chalcopyrite zinc silicon arsenide by PBEsol => calculated widest gap in the density of states around E$_F$ 1.007 eV, calculated E$_{gap}$ (HOMO-LUMO) 1.007 eV; vs experimental value: band gap = 1.74 eV (chalcopyrite, 298 K, pseudodirect)
SnPbS$_2$(010) surface in #12, 4.1 Å slab by HSE06 (remark: doubtful: it includes the strain energy of another functional's geometry) => surface energy σ 0.08 J/m²
InAg$_2$Au$_6$ in #12 by HSE06 (remark: doubtful: it includes the strain energy of another functional's geometry) => enthalpy of formation -0.09 eV per atom
rock salt indium arsenide(001) surface, 11.3 Å slab by r2SCAN => surface energy σ 0.36 J/m²; vs experimental value: InAs (F-43m): surface energy = 0.43 J/m² (single crystal, (110) face, indentation)
SnHg3Se4 in I-42m by WC (remark: without LO-TO splitting) => ω$_{max}$(Γ) 176 cm⁻¹
TaAsO5 in P4/n, (100) surface, 16.6 Å film by HSE06 => E$_{vac}$ − E$_{VBM}$ 8.88 eV
RuRb$_2$Cl$_4$Br$_2$(100) surface in #139, 7.1 Å slab by PBEsol => density of states within about 0.2 eV of the Fermi energy 0.683 states/eV per atom, degree of spin polarisation around E$_F$ -99.97 %, largest atomic spin magnetic moment 1.294 Bohr magnetons
V8W in I4/mmm, (101) surface, 5.7 Å film by HSE06 => calculated E$_g$ 0.00 eV
Au$_4$Ba$_3$, film, in (010) orientation,, ≈12 Å thick, Au → Ni substitution at the outermost Au sites by PBEsol => avg. NN distance r$_{NN}$ 2.763 angstrom, thickness between the outermost atoms 9.659 angstrom, separation between a replacement atom and the closest atom in the rest of the thin film 2.437 angstrom
Al$_3$Pt(100) surface in #62, 3.4 Å slab by PBEsol => surface energy σ 1.28 J/m²
Ga2Al3PAs4 in Imm2, (100) surface, 8.0 Å film by LDA => electron affinity (EA) 4.22 eV
NiCu5Al4 in P3m1, In substituting for Al (site 2 of 4), 8.33% In by r2SCAN => density of states within about 0.4 eV of the Fermi energy 0.430 states/eV per atom, degree of spin polarisation around E$_F$ -19.57 %, largest atomic spin magnetic moment 0.460 Bohr magnetons
InCs$_2$F$_5$ in #123, neutral vacant In site, 32-atom supercell, referenced to the pure elements by HSE06 => formation enthalpy 13.89 eV
molybdenum (Mo) in #223, (001) facet, 5.6 Å slab by PBEsol => surface energy σ 3.26 J/m²; vs experimental value: Mo (bcc, Im-3m): mean surface energy = 2.2 J/m²
VTlK$_2$Se$_4$ in #121 by PBEsol (remark: doubtful) => static dielectric constant ε$_0$ 14.5
Pt$_3$RuCa$_2$Si$_4$ in #115, neutral Ca-on-Si antisite defect (site 2 of 3), 40-atom supercell by rMS-RPBEl => density of states within about 0.4 eV of the Fermi energy 0.363 states/eV per atom
BiPb$_2$ScO$_6$ in #14, neutral vacant Pb site, 40-atom supercell by PBEsol0 => calculated widest gap in the density of states around E$_F$ 2.183 eV, calculated E$_{gap}$ (HOMO-LUMO) 2.183 eV
tetradymite-type Sb2SeTe2 in R-3m, Fe substituting for Sb, 1 in 14 by rVV10 => total magnetic moment per cell 4.983 Bohr magnetons, largest atomic spin magnetic moment 3.449 Bohr magnetons
BiTlLiCs in #160, neutral vacant Tl site, 32-atom supercell, referenced to the pure elements by SG4 (remark: doubtful: it includes the strain energy of another functional's geometry) => formation enthalpy 0.77 eV
Ca$_4$Sr$_2$Ba in #156, neutral Ba-on-Ca antisite defect (next to 3 Ba, 6 Ca and 3 Sr), 28-atom supercell by HSE06 => density of states within about 0.4 eV of the Fermi energy 1.050 states/eV per atom
SnNb$_8$ in #139 by r²SCAN+SOC => enthalpy of formation -0.05 eV per atom
Pt$_4$Ca$_3$Si$_2$(010) surface in #12, 4.2 Å slab by PBEsol => work function φ 3.48 eV
KBH4 in P42/nmc, (100) surface, 9.3 Å film by PBEsol+D3(BJ) => E$_{vac}$ − E$_{VBM}$ 6.40 eV
LaScCu4 in Cmmm, Fe substituting for Cu, 1 in 16 by SevenNet-0 (machine-learned potential) => energy of substitution 0.75 eV
LaFeAl4 in Pmma by optPBE-vdW => density of states within about 0.4 eV of the Fermi energy 0.590 states/eV per atom
SnIn$_3$(100) surface in #139, 4.7 Å slab by HSE06 => work function φ 4.10 eV
Ru$_2$SrGe$_2$(100) surface in #139, 4.3 Å slab by TASK => density of states within about 0.2 eV of the Fermi energy 0.793 states/eV per atom
Bi$_3$Zn$_2$Ca$_2$ in #2, Pb atom occupying a Bi lattice site (next to 1 Bi, 6 Ca and 1 Zn), 1/12 substitution by MACE-MPA-0 (machine-learned potential) => energy of substitution 0.47 eV
Rb2NaInI4 in P2/m, Tl substituting for In, 1 in 4 by HSE06 => calculated widest gap in the density of states around E$_F$ 3.539 eV, calculated E$_{gap}$ (HOMO-LUMO) 3.539 eV
VAg$_3$Se$_4$ in #215, neutral vacant Ag site, 32-atom supercell by HSE06 => calculated widest gap in the density of states around E$_F$ 1.431 eV, calculated E$_{gap}$ (HOMO-LUMO) 0.000 eV
silver gallium telluride (AgGaTe$_2$) in #160, neutral Te-on-Ga antisite defect, 28-atom supercell, referenced to the pure elements by MACE-MPA-0 (machine-learned potential) => formation enthalpy 1.00 eV
Al$_4$Pd$_2$LaSi in #129, neutral vacant Pd site (8-fold site), 32-atom supercell by TASK => density of states within about 0.4 eV of the Fermi energy 0.314 states/eV per atom